DFT results

Compound; Symmetry; Case; Method; Remark; Result
ZrMoSe4; -; two-dimensional structure; DFT-PBEsol; -; work function 5.12 eV
zinc silicon nitride; R3m, #160; -; r²SCAN+rVV10; -; formation energy -0.69 eV per atom
SbFeO3; R3c, #161; -; DFT-PBEsol; -; "lattice constant a 5.560 Å; lattice constant c 13.83 Å; density 6.070 g/cm³; mean distance to the nearest neighbour 1.953 Å; shortest distance from Fe to its first shell of neighbours 1.920 Å; longest distance from Fe to its first shell of neighbours 2.144 Å"
CoAg2Cu; P2/m, #10; +1.6% biaxial strain in the (010) plane; DFT-r2SCAN; doubtful: the cells may be in different spin or electronic states, so their differences needn't come from the stated change; "density of states within about 0.2 eV of the Fermi level 0.461 states/eV per atom; mean Fermi velocity 5.357 10⁵ m/s; spin polarisation near the Fermi level -40.89 %; largest spin moment on one atom 2.046 μB"